DFT results

| Compound | Case | Method | Remark | Log10 of the rate of crossing the barrier in s⁻¹ (from the gas at 1 Torr, per free site, 400 °C) | Log10 of the rate of crossing the barrier in s⁻¹ (from the gas at 1 Torr, per free site, 600 °C) | Log10 of the rate of crossing the barrier in s⁻¹ (from the gas at 1 Torr, per free site, 800 °C) | Log10 of the rate of crossing the barrier in s⁻¹ (from the gas at 1 Torr, per free site, 1000 °C) | Log10 of the rate constant of crossing the barrier in s⁻¹ (from the adsorbed state, 400 °C) | Log10 of the rate constant of crossing the barrier in s⁻¹ (from the adsorbed state, 600 °C) |
|---|---|---|---|---|---|---|---|---|---|
| otherwise H-covered Si(001)-2×1 | reaction GeCl4(g) → GeCl3* + Cl* (dissociative adsorption) at the two atoms of one dimer (bare Si and bare Si), 2.36 nm² cell | transition-state theory on HSE06-D3(BJ)//r2SCAN+rVV10 | r2SCAN+rVV10 missed its lab check on barriers | 3.9 | 3.5 | 3.2 | 3.1 | 10.9 | 11.2 |